First-principles data

When Sc2GaAlN4 (C2/m) is calculated with DFT-PBEsol (remark: without LO-TO splitting), the top optical phonon is 661 cm⁻¹.